First-principles data

Compound; Symmetry; Case; Method; Remark; Result
SiGe₃C₄; P-43m, no. 215; -; GFN1-xTB (tight binding); -; V/N 12.1 Å^3/atom
NiTe; Cmcm; on the lattice of PtTe; r2SCAN+SOC; -; "electronic density of states near the Fermi level (within about 0.2 eV) 0.788 states/eV per atom; avg. Fermi velocity vF 3.895 10⁵ m/s"
tau-MnAl; P4/mmm; -2.4% biaxial strain in the (110) plane, other dimensions held; SevenNet-l3i5 (machine-learned potential); -; "strain energy 14.40 meV per atom; ⟨σ∥⟩ (tension positive) -7.660 GPa"
cobalt monosilicide; Pnma, no. 62; -; r2SCAN; -; electronic density of states near the Fermi level (within about 0.2 eV) 0.503 states/eV per atom
Mn2FeAl; F-43m; -; PBEsol; doubtful; lowest zone-centre optic mode frequency (negative when imaginary) 197.9 cm^-1
PoAl₂S₄; I4/m, no. 87; -; TM; doubtful; electron effective mass m* 1.23 mₑ
CuSiAsS; R3m, no. 160; -; HSE06; -; calculated electronic band gap 1.06 eV
TaNb₃Ni₂; Amm2, no. 38; biaxially strained by -0.8% in the (100) plane; PBEsol; -; lowest zone-centre optic mode frequency (negative when imaginary) 116.4 cm^-1
FeNi₅; Cmmm, no. 65; -; PBEsol; -; "vL (polycrystal) 6.378 km/s; isotropic aggregate VS 3.465 km/s; Debye temperature from elastic wave velocities 525.3 K"
FeCo2In4; I4/mmm; -; LDA (VWN); doubtful; magnetic moment 0.02 μ_B/atom
GeSi₃; R3m, no. 160; biaxially strained by -1.6% in the (0001) plane; PET-OMAD-S (machine-learned potential); -; V/N 20.1 Å^3/atom
SrMgAg₂In₂; P-3m1, no. 164; [1-100]–[0001] shear strain: +4.5%; HISS+SOC; -; "electronic density of states near the Fermi level (within about 0.2 eV) 0.354 states/eV per atom; strain energy 2.647 meV per atom; τ 0.744 GPa"
BaGaH5; F-43m; -; PBEsol; -; calculated smallest direct gap 2.656 eV
Fe₃PtNi₂; Cmmm, no. 65; -; r2SCAN; without LO-TO splitting; maximum zone-center phonon frequency (no LO-TO splitting) 274 cm^-1
Cd3Hg2SeTe4; R3m; -; HISS; -; calculated electronic band gap 0.81 eV
TiMn₂Ga; Fm-3m, no. 225; biaxially strained by +1.2% in the (001) plane; PBEsol+DMFT; -; "largest long-lived d-shell local moment in the paramagnetic state 2.055 μ_B; highest instantaneous on-site magnetic moment of the d electrons 2.756 μ_B"